First-principles data

Q: What does HSE06 ΔSCF on r2SCAN geometries give for the O atom (of those within 4 Å) whose 1s level changes most at an O vacancy (charge 0) in non-crystalline InGaZnO4 (remark: not checked against measurements; a learned potential made the glass; some sites may ionize in a larger cell; some sites include a lasting rearrangement of the glass)?
A: The average O 1s chemical shift for oxygen bonded to 1 In, 1 Ga and 2 Zn (5 sites, relative to the mean oxygen binding energy in the defect-free film) is 0.21 eV and the mean core-level binding-energy shift ΔEB of O 1s (4 sites bonded to 1 In and 3 Zn, zero at the O average of the defect-free film) is -0.34 eV.